First-principles data

Crystal	Symmetry	System	Theory	Remark	Result
tetragonal PtNi2Si	I-4m2	at the lattice parameters of PtNi2Ga	DFT-r2SCAN	-	DOS within ~0.2 eV of E_F 0.688 states/eV per atom; average electron speed at the Fermi level 3.603 10⁵ m/s; largest on-site spin moment 0.000 μB
trigonal Ti3SbO2	P-3m1	-	HISS	without LO-TO splitting	highest phonon wavenumber at q = 0 (without LO–TO splitting) 476 cm⁻¹
tetragonal Mg2Pt9Ni	P4/mmm	-	PET-OMat-S (machine-learned potential)	-	elastic stiffness c44 91.64 GPa; isotropic Poisson ratio (VRH) 0.333; longitudinal wave speed c_L in a polycrystal 4.112 km/s; polycrystalline transverse sound velocity 2.059 km/s; elastic Debye temperature θ_D 277.8 K
orthorhombic Hf3NbO8	Cmmm	[001] axis strained uniaxially by +1%	DFT-r2SCAN	-	cell length a 7.095 Å; cell parameter along the b axis 10.05 Å; c lattice constant 3.598 Å; crystal density 9.787 g/cc; average nearest-neighbour interatomic distance 2.171 Å; minimum first-shell coordination distance d_min of Nb 2.166 Å
tetragonal Ti5Ru3	P4/mmm	(100) plane strained biaxially by +1.6%	DFT-r2SCAN	-	DOS within ~0.2 eV of E_F 0.707 states/eV per atom; strain energy 9.504 meV/atom; average in-plane stress (tensile positive) 6.140 GPa
rhombohedral FeCl2F6	R-3	-	OFR2	-	spin polarization near the Fermi level 98.95 %; largest on-site spin moment 2.262 μB
trigonal ordered InTe0.25Se0.5S0.25	P3m1	-	SevenNet-l3i5+D3(BJ) (machine-learned potential)	-	mean atomic volume 30.6 Å³/atom
rhombohedral BaTiH4	R-3m	-	HISS	-	mean atomic volume 11.6 Å³/atom
rhombohedral SnSi6C3Ge4	R3m	-	DFT-r2SCAN	-	DOS within ~0.4 eV of E_F 0.083 states/eV per atom
triclinic ordered MoOI0.5Cl3.5	P1	+1.5% (100) biaxial strain, out-of-plane dimension fixed	rev-vdW-DF2	-	conduction-band effective mass 1.38 m_0
monoclinic ordered Mg2TeI1.5Br0.5	Cm	-	PBEsol+D3	-	direction-averaged hole mass m_h (harmonic mean) 0.394 m_0
tetragonal CsCaP	P4/nmm	-	DFT-r2SCAN	-	compression modulus 24 GPa
monoclinic CoI3	C2/m	[010] axis strained uniaxially by -1.6%	rev-vdW-DF2	doubtful	conduction-band effective mass 1.12 m_0
Bi3RuFe2O9	C2/m	-	DFT-r2SCAN	-	DOS within ~0.4 eV of E_F 0.281 states/eV per atom; spin polarization near the Fermi level -67.64 %; largest on-site spin moment 4.049 μB
rhombohedral BiVO3	R3c	-	DFT-r2SCAN	-	magnetization M 0.40 Bohr magnetons per atom
In8N3As4P	P3m1	-	DFT-HSE06	doubtful: it includes the strain energy of another functional's geometry	E_f 0.02 eV/atom